Task: estimate the r2SCAN result for KYBeF₆ in #11.
Answer: shear modulus 27.0 GPa, Young's modulus 69.3 GPa, Poisson ratio 0.28, density 3.54 g/cm³, hydrostatic bulk modulus 49.1 GPa and universal anisotropy index 1.1

Q: What does r2SCAN give for Li₅In₄ in #164?
A: The shear modulus is 27.5 GPa, the Young's modulus is 66.0 GPa, the Poisson ratio is 0.20, the density is 4.72 g/cm³, the hydrostatic bulk modulus is 36.4 GPa and the universal anisotropy index is 2.5.

Task: estimate the r2SCAN result for Sc₂HfGa₆ in #191.
Answer: shear modulus 56.4 GPa, Young's modulus 143 GPa, Poisson ratio 0.27, density 7.35 g/cm³, hydrostatic bulk modulus 100 GPa and universal anisotropy index 1.3

Task: estimate the r2SCAN+rVV10 result for La₈P₄S₃ in #12.
Answer: shear modulus 41.5 GPa, Young's modulus 105 GPa, Poisson ratio 0.26, density 5.25 g/cm³, hydrostatic bulk modulus 72.7 GPa and universal anisotropy index 0.94

Task: estimate the r2SCAN result for Pd₉InSn₂ in #123.
Answer: shear modulus 47.7 GPa, Young's modulus 131 GPa, Poisson ratio 0.37, density 11.3 g/cm³, hydrostatic bulk modulus 164 GPa and universal anisotropy index 1.4

Task: estimate the r2SCAN result for La₂RhSn₈ in #123.
Answer: shear modulus 34.6 GPa, Young's modulus 88.9 GPa, Poisson ratio 0.28, density 7.78 g/cm³, hydrostatic bulk modulus 68.4 GPa and universal anisotropy index 0.05

Q: What does r2SCAN give for Mn₂Fe₅Al in #139?
A: The shear modulus is 58.9 GPa, the Young's modulus is 155 GPa, the Poisson ratio is 0.32, the density is 6.94 g/cm³, the hydrostatic bulk modulus is 143 GPa and the universal anisotropy index is 6.8.

Task: estimate the r2SCAN result for Bi₂Cu₂O₂SeS in #99.
Answer: shear modulus 35.3 GPa, Young's modulus 93.5 GPa, Poisson ratio 0.32, density 8.54 g/cm³, hydrostatic bulk modulus 86.5 GPa and universal anisotropy index 0.35

Q: What does r2SCAN give for Rb₂CO₃ in #14?
A: The shear modulus is 10.8 GPa, the Young's modulus is 28.1 GPa, the Poisson ratio is 0.30, the density is 3.56 g/cm³, the hydrostatic bulk modulus is 18.2 GPa and the universal anisotropy index is 3.8.
As measured, Rb2CO3 (P21/c) has a density of 3.5 g/cm³.

Q: What does r2SCAN+U give for MnVO₃-II?
A: The shear modulus is 97.1 GPa, the Young's modulus is 250 GPa, the Poisson ratio is 0.29, the density is 5.11 g/cm³, the hydrostatic bulk modulus is 196 GPa and the universal anisotropy index is 0.15.

Task: estimate the r2SCAN result for Nb₅GaSb₂ in #140.
Answer: shear modulus 93.7 GPa, Young's modulus 238 GPa, Poisson ratio 0.27, density 8.84 g/cm³, hydrostatic bulk modulus 174 GPa and universal anisotropy index 0.06

Q: What does r2SCAN give for La2Pd3Zn4Sn in P-4m2?
A: The shear modulus is 19.0 GPa, the Young's modulus is 53.4 GPa, the Poisson ratio is 0.40, the density is 8.07 g/cm³, the hydrostatic bulk modulus is 91.9 GPa and the universal anisotropy index is 1.4.

Task: estimate the r2SCAN+rVV10 result for Sr₄LaTe₅ in #139.
Answer: shear modulus 24.7 GPa, Young's modulus 61.7 GPa, Poisson ratio 0.25, density 5.19 g/cm³, hydrostatic bulk modulus 41.0 GPa and universal anisotropy index 1.5

Task: estimate the r2SCAN result for BaAl₄O₇ in #62.
Answer: shear modulus 35.1 GPa, Young's modulus 81.1 GPa, Poisson ratio 0.15, density 3.66 g/cm³, hydrostatic bulk modulus 38.0 GPa and universal anisotropy index 0.36

Task: estimate the r2SCAN+rVV10 result for GeSbTe₃ in #148.
Answer: shear modulus 14.5 GPa, Young's modulus 36.6 GPa, Poisson ratio 0.26, density 5.86 g/cm³, hydrostatic bulk modulus 22.7 GPa and universal anisotropy index 1.9

Task: estimate the r2SCAN result for V₂RhC in #166.
Answer: shear modulus 113 GPa, Young's modulus 296 GPa, Poisson ratio 0.31, density 7.90 g/cm³, hydrostatic bulk modulus 256 GPa and universal anisotropy index 1.3

Task: estimate the r2SCAN result for BaNiGa2 in R-3m.
Answer: shear modulus 30.4 GPa, Young's modulus 77.9 GPa, Poisson ratio 0.28, density 6.15 g/cm³, hydrostatic bulk modulus 58.9 GPa and universal anisotropy index 1.3

Q: What does r2SCAN give for HfSiSe in #129?
A: The shear modulus is 44.4 GPa, the Young's modulus is 103 GPa, the Poisson ratio is 0.16, the density is 8.20 g/cm³, the hydrostatic bulk modulus is 17.9 GPa and the universal anisotropy index is 12.
As measured, it has a density of 8.65 g/cm³ (tetragonal, X-ray density).

Q: What does r2SCAN+rVV10 give for C9H8N4 in P42/n?
A: The shear modulus is 4.3 GPa, the Young's modulus is 11.3 GPa, the Poisson ratio is 0.33, the density is 1.29 g/cm³, the hydrostatic bulk modulus is 10.9 GPa and the universal anisotropy index is 2.3.

Q: What does r2SCAN give for CrPd₉Al₂ in #123?
A: The shear modulus is 56.0 GPa, the Young's modulus is 152 GPa, the Poisson ratio is 0.36, the density is 10.1 g/cm³, the hydrostatic bulk modulus is 176 GPa and the universal anisotropy index is 1.8.

Task: estimate the r2SCAN result for RuSi₄P₄ in #1.
Answer: shear modulus 96.1 GPa, Young's modulus 231 GPa, Poisson ratio 0.20, density 3.70 g/cm³, hydrostatic bulk modulus 128 GPa and universal anisotropy index 0.51

Task: estimate the r2SCAN result for ScCoPdGa in #216.
Answer: shear modulus 60.8 GPa, Young's modulus 158 GPa, Poisson ratio 0.30, density 7.82 g/cm³, hydrostatic bulk modulus 133 GPa and universal anisotropy index 0.49

Task: estimate the r2SCAN result for Zr(Se₂O₅)(SeO₄) in #9.
Answer: shear modulus 16.4 GPa, Young's modulus 43.1 GPa, Poisson ratio 0.32, density 3.80 g/cm³, hydrostatic bulk modulus 37.3 GPa and universal anisotropy index 2.7

Q: What does r2SCAN give for TiTa₅W₂ in #139?
A: The shear modulus is 54.7 GPa, the Young's modulus is 151 GPa, the Poisson ratio is 0.38, the density is 15.8 g/cm³, the hydrostatic bulk modulus is 208 GPa and the universal anisotropy index is 0.05.